First-principles data

When the reaction [C2H3O2]* + Ti(NMe2)4 → NMe2* + [C2H3O2]Ti(NMe2)3 (Ti(NMe2)4 = tetrakis(dimethylamido)titanium) at a full inhibitor layer of acetic acid (bound by AcOH + NH2* → C2H3O2* + NH3; 4.3 per nm²), less one molecule per cell, on a-Si3N4 with 4.3 NH2/nm² and 4.3 NH/nm² (simulation cell cross-section 1.16 nm²) is calculated with ωB97M-V//r2SCAN+rVV10 (remark: not checked against measurements; its edge-sharing tetrahedra may be unusually reactive; one patch of a glass that a learned potential made; the slab has a lower form), the ETS − E(separated reactants) is 1.75 eV, the ETS − EIS, with the adsorbed state as initial state (IS) is 2.76 eV, the ΔEr for forming the adsorbed products from the non-interacting reactants is -1.25 eV and the reaction energy from the separated reactants to the separated products is -0.70 eV. When interstitial H next to interstitial N in monoclinic HfO2 in P21/c (charge +2, atom: N with 1 H at 1.03 Å, 2 O at 1.44 to 1.45 Å and 3 Hf at 2.45 to 2.93 Å, part of the defect) is calculated with r2SCAN ΔSCF (remark: such values missed their lab check), the N 1s BE shift referenced to the nitrogen-on-oxygen defect with charge -1 is 7.83 eV, the initial-state N 1s binding-energy shift with respect to the N_O defect with charge -1 is 6.97 eV and the final-state contribution to the N 1s core-level shift relative to N on the O site in charge state -1 is 0.86 eV. We ran B2GP-PLYP-D3(BJ)//ωB97X-D3(BJ) on the gas-phase dissociative electron attachment e⁻ + SiMe2Br2 → SiMe2Br + Br⁻ (remark: not checked against measurements) and found that its reaction threshold energy from thermochemistry at 0 K is 0.87 eV. When the elementary step Rh(CH3)(PF3)2* → Rh(PF3)2* + CH3* on RhAl(110) with mixed Al/Rh termination is calculated with rev-vdW-DF2 (remark: this method missed its lab check), the Ea from the adsorbed reactant is 0.12 eV. We ran HSE on a Cu-for-Zr substitution (Cu_Zr) in baddeleyite (ZrO2) (q = +1, S = 1, approximate C1 symmetry) (remark: a lower, rearranged state exists) and found that its total spin population on the Cu atoms is 0.01 electrons, its total spin population on the O atoms is 2.05 electrons and its total spin population on the Zr atoms is -0.06 electrons. We ran r2SCAN with half a core hole on an O atom (neighbours Ga at 1.82 Å (which has 4 O), Zn at 1.94 Å (4 O), Zn at 1.98 Å (4 O); 2.89 Å from the defect) at an O vacancy (charge +2; the missing O was bonded to 3 Ga; nearest metals Ga at 2.3 Å, Ga at 2.6 Å, Ga at 2.8 Å, Ga at 2.8 Å and Zn at 2.9 Å) in amorphous 1:3:2 indium-gallium-zinc oxide (spectral broadening 1 eV, measured ZnO peak used as the energy calibration standard) (remark: such values missed their lab check; a learned potential made the glass) and found that its O K-edge absorption onset at a cross section of 0.25 Mb is 532.14 eV, its O K-edge XAS centroid (528–548 eV) is 538.88 eV, its E_peak (O K-edge XAS, peak 1 of 4) is 535.0 eV, its photon energy of O K-edge absorption peak 2 of 4 is 536.4 eV, its energy of the 3rd of 4 peaks in the O K-edge XAS spectrum is 543.0 eV and its E_peak (O K-edge XAS, peak 4 of 4) is 544.8 eV. When the surface reaction N2O_ads → NO_ads + N_ads on single-crystal Cu(111) is calculated with rev-vdW-DF2 (remark: this method missed its lab check), the Ea from the adsorbed reactant is 1.39 eV and the transition-state energy relative to the gas-phase reactant is 1.24 eV. When C/O co-substituted wurtzite-type Al0.75Sc0.25N with anion fractions x_C = 2.08% and x_O = 2.08% (zero stress, one Al36Sc12CN46O special quasirandom structure (SQS)) is calculated with r2SCAN+rVV10, the static dielectric constant perpendicular to c at fixed strain is 9.06 and the static dielectric constant along c at fixed strain is 12.84. When an O atom (bonded to C and Hf, and to Mo of the surface; one of 3 alike) of intact adsorbed Hf(OMe)4 on clean Mo(110) (adsorbed at an areal density of 0.89/nm²) is calculated with r2SCAN ΔSCF on r2SCAN+rVV10 geometries (remark: its lab check passed, but had no case like this), the binding energy of the O 1s photoemission line (zero at the Fermi level, calibrated using one measured line) is 531.57 eV. We ran PBE0-D3(BJ)//ωB97X-D3(BJ) on the gas-phase dissociative ionization e⁻ + InMe2(OPh) → InMe(OPh)⁺ + CH3 + 2 e⁻ (remark: not checked against measurements) and found that its reaction threshold energy from thermochemistry at 0 K is 9.24 eV. When the elementary step Al(CH3)Cl2* → AlCl2* + CH3* on NiAl(110) with mixed Al/Ni termination is calculated with r2SCAN+rVV10//rev-vdW-DF2 (remark: this method puts whole depositions too far uphill), the ΔrE for separately adsorbed species is 0.27 eV. We ran r²SCAN on an additional Co atom in F-doped silica glass (SiOF) with 7% F (EF − E_VBM = Eg/2) (remark: not checked against measurements; the glass is a bond-switching model) and found that its most stable charge state is 1 e. We ran TASK on r2SCAN+rVV10 geometries on 2H-WSe2:As (P63/mmc, [As] = 3.2×10²⁰ cm⁻³, 1% of Se sites) (layered bulk crystal, periodic neutral dopants, pristine r2SCAN+rVV10 cell, no SOC) (remark: not checked against measurements; the sampled k-points may miss some valleys) and found that its εv − εF for the undoped host with a jellium background at matched hole concentration is 0.210 eV. When tetragonal (P42/nmc) ZrO2 with Lu on 12.5% of the cation sites and Nb on 12.5% of the cation sites (stress-free, one quasi-random Zr24Lu4Nb4O64 cell) is calculated with HSE (remark: not checked against measurements), the theoretical electronic band gap (counting any defect levels) is 4.91 eV. We ran transition-state theory on rev-vdW-DF2//r2SCAN+rVV10 on the reaction RuCp2 → C10H9Ru* + H* (by C-H scission, on the surface's metal atoms; RuCp2 = bis(cyclopentadienyl)ruthenium) at a full inhibitor layer of pyridine (bound by pyridine → C5H4N* + ½ H2; 4.5 per nm²), less one molecule per cell, on bare (100) face of TiN (1.78 nm² slab cell, gas phase at 10 Pa) (remark: not checked against measurements; a higher saddle may lie on the way; assumes that the H is carried off; from a constrained structure, not a true saddle; other bonds change too; the inhibitors move aside, over an unknown barrier; with estimated vibrations) and found that its log10 of the site-normalized net reaction rate in s⁻¹ at 150 °C, with competing channels neglected is -34.3, its log10 of the site-normalized net reaction rate in s⁻¹ at 250 °C, with competing channels neglected is -27.7 and its log10 of the site-normalized net reaction rate in s⁻¹ at 350 °C, with competing channels neglected is -23.2. We ran transition-state theory on r2SCAN+rVV10 on the reaction Si-OH + H2O → Si-OH + H2O of one molecule with one Si-OH bond in amorphous SiO2 with one OH group to six Si (modelled as Si36O75H6) (at one 1.61 Å bond picked for a low transition state, with the attacked Si bonded to 4 O, and the leaving O to 1 H and 1 Si at an angle of 120° to the bond) (remark: not checked against measurements; the glass is a bond-switching model; may be several orders of magnitude too high; no tunnelling or back reaction) and found that its log10 of the reaction rate constant k in s⁻¹ at 25 °C, starting from the molecular precursor state beside the bond is -11.0 and its log10 of the reaction rate per bond in s⁻¹ at 25 °C, in equilibrium with the gas at 1 bar is -11.0. When the reaction MoO2Cl2 → MoOCl2* + O* (dissociative adsorption) on clean Ru(0001) (periodic surface cell, 1.01 nm²) is calculated with RPBE//r2SCAN+rVV10 (remark: r2SCAN+rVV10 missed its lab check on barriers; a higher saddle may lie on the way; the saddle covers only a later part of the step; the saddle may be that of another motion), the surface reaction barrier from the adsorbed reactant, E_act is 0.40 eV and the saddle-point energy relative to the separated reactants is -0.73 eV. When acac* + HCOOH* → Hacac* + HCOO* on Ir(111) (Hacac: acetylacetone (enol), acac: acetylacetonate) is calculated with r2SCAN+rVV10//rev-vdW-DF2 (remark: not checked against measurements), the ΔrE for separately adsorbed species is -0.66 eV. We ran r2SCAN-D4//ωB97X-D3(BJ) on the gas-phase dissociation S2 → S + S (parent molecule: disulfur) (remark: not checked against measurements) and found that its bond dissociation energy (BDE) at 0 K is 4.76 eV. When a free pair of neutral fluorine and hafnium atoms (lowest state found, E(AB) − E(A) − E(B)) is calculated with scalar-relativistic ωB97M-V (remark: not checked against measurements; lacks spin-orbit coupling, which matters here), the interatomic potential energy U(r) at r = 1.4 Å is 0.434 eV, the interatomic potential energy U(r) at r = 1.5 Å is -3.222 eV and the interatomic potential energy U(r) at r = 1.6 Å is -5.318 eV. When an O atom (bonded to 2 In, 1 Ga and 1 Zn; 2.98 Å from the defect) at interstitial H (charge -1; as H on metal; nearest metals Zn at 1.6 Å, In at 1.8 Å, In at 3.0 Å, Ga at 3.2 Å and In at 3.2 Å) in amorphous 4:1:1 indium-gallium-zinc oxide is calculated with LAK on r2SCAN geometries (remark: such values missed their lab check; a learned potential made the glass; usually not the lowest form at this charge), the ¹⁷O C_Q is -2.16 MHz. When Sn4RuLi in I4/mcm, #140 (r2SCAN-optimized geometry) is calculated with LAK + Boltzmann transport with a constant relaxation time (remark: the same calculation in r2SCAN missed its lab check on Hall coefficients for a constant mean free path; so anisotropic that a polycrystal's value can lie far from the mean), the 295 K ordinary Hall coeff. (low field, B along a, − for electrons, + for holes) is 5.51 ×10⁻¹⁰ m³/C, the normal Hall coefficient at 295 K in a weak magnetic field parallel to c (negative for n-type conduction) is 12.7 ×10⁻¹⁰ m³/C and the orientation-averaged normal Hall coefficient at 295 K (low field, negative for n-type conduction) is 7.92 ×10⁻¹⁰ m³/C. We ran r²SCAN on interstitial hydrogen in amorphous InGaZnO4 quenched at 270 K/ps (model 5 (168 atoms/cell), Fermi level at EC, reservoir ½H2) (remark: a learned potential made the glass; not checked against measurements; includes a lasting rearrangement of the glass) and found that its defect formation energy at the lowest-energy site (q = -1, OH beside two trapped electrons) is -0.81 eV. When a C atom (bonded to 3 H and Si; one of 3 alike) of intact adsorbed SiMe3(OMe) on bare W(110) (coverage 0.88 per nm²) is calculated with r2SCAN+rVV10, the r(C-H) is 1.09 angstrom, the r(C-Si) is 1.87 angstrom and the Δz above the uppermost heavy atom of the adsorbate-free surface is 5.1 angstrom. We ran r2SCAN+rVV10 on one H2 molecule in amorphous SiBCN with 8 at.% H (Si28B24N54C8H10 model) (saddle point at one simulation cell's bottleneck, Si8B3N11 ring, centered 1.91 Å from the closest atom of the pristine glass, closest contact H···H = 1.86 Å) (remark: the glass is a bond-switching model; for the intact gas, which may also react with the glass) and found that its net AIM charge on the molecule is -0.03 e, its molecular bond length is 0.744 angstrom, its max. atomic displ. (host atoms) is 0.08 angstrom and its host strain energy is 0.04 eV. When one triplet O2 molecule in normal-density amorphous SiO2 generated by bond switching is calculated with transition-state theory on rev-vdW-DF2 on r2SCAN+rVV10 geometries (remark: the same calculation in r2SCAN+rVV10 missed its lab check on average over such films; the glass is a bond-switching model; the search can miss sites where the gas takes an electron or reacts; uncertain by an order of magnitude or more; this model of silica is too open, and so too permeable), the 5-cell median of log₁₀ permeability at 25 °C in the dilute limit, with permeability in mol·m/(m²·s·Pa) is -26.0, the 5-cell median of log₁₀ permeability at 200 °C in the dilute limit, with permeability in mol·m/(m²·s·Pa) is -22.1, the 5-cell median of log₁₀ permeability at 400 °C in the dilute limit, with permeability in mol·m/(m²·s·Pa) is -20.0 and the 5-cell median of log₁₀ permeability at 900 °C in the dilute limit, with permeability in mol·m/(m²·s·Pa) is -17.8. We ran r²SCAN on compositionally disordered face-centered cubic Ir0.667Ru0.333 and found that its a-axis lattice constant is 3.824 angstrom, its average Ir-Ir bond length is 2.713 angstrom, its mean d(Ir-Ru) is 2.699 angstrom and its average Ru-Ru bond length is 2.687 angstrom. We ran transition-state theory on rev-vdW-DF2//r2SCAN+rVV10 on the reaction SiCl3* + H* → SiCl2* + HCl(g) (elimination from an adsorbed fragment; the group's Cl leaves with the other site's H, and its Si atom bonds to that site) at two bonded surface atoms (Ge-SiCl3 and Ge-H) on otherwise saturated H/Si(110) surface (slab area 1.25 nm² per cell) (remark: not checked against measurements; the saddle may be that of another motion) and found that its base-10 logarithm of the rate constant in s⁻¹ for crossing the activation barrier at 400 °C is -2.9, its base-10 logarithm of the rate constant in s⁻¹ for crossing the activation barrier at 600 °C is 1.1, its base-10 logarithm of the rate constant in s⁻¹ for crossing the activation barrier at 800 °C is 3.6 and its base-10 logarithm of the rate constant in s⁻¹ for crossing the activation barrier at 1000 °C is 5.3. We ran transition-state theory on optB88-vdW//r2SCAN+rVV10 on tricarbonyl(trimethylenemethane)ruthenium adsorbed on a full inhibitor layer of aniline (bound by aniline + OH* → C6H6N* + H2O; 4.5 per nm²) on amorphous Al2O3 surface bearing 7.2 OH groups per nm² (1.11 nm² slab cell, gas phase at 10 Pa) (remark: not checked against measurements; one patch of a glass that a learned potential made; the slab has a lower form; with estimated vibrations) and found that its log10 of the equilibrium fractional coverage by the intact molecule at 250 °C, ignoring reactions is -8.5. When the gas-phase reaction Mo(CO)5(py) → Mo(CO)5 + pyridine (py: pyridine) is calculated with a collision-limit estimate on CCSD(T)//PBE0-D3(BJ) (remark: not checked against measurements), the log₁₀ of the upper-bound high-pressure-limit rate coefficient in s⁻¹ at 200 °C is 2.8, the log₁₀ of the upper-bound high-pressure-limit rate coefficient in s⁻¹ at 300 °C is 5.6 and the log₁₀ of the upper-bound high-pressure-limit rate coefficient in s⁻¹ at 400 °C is 7.6. We ran optB88-vdW//PBE0-D3(BJ) on the gas-phase reaction SiH2Cl2 → SiHCl + HCl (remark: the same calculation in ωB97M-V missed its lab check on main-group barriers; the saddle lies below the separated products) and found that its enthalpy barrier at 298 K for one step is 257.3 kJ mol⁻¹. When an Al vacancy (V_Al) in TiAl2 in Cmmm, #65 (Wyckoff multiplicity 4, site symmetry m2m, a < b) is calculated with PBEsol + dilute-defect thermodynamics (remark: the same calculation in r2SCAN missed its lab check on diffusion in compounds), the apparent activation energy of defect formation at 300 °C in the perfectly stoichiometric compound is 2.32 eV, the effective formation energy at 300 °C with 0.2 at.% excess Al is 2.69 eV and the effective formation energy at 300 °C with 0.2 at.% excess Ti is 1.94 eV.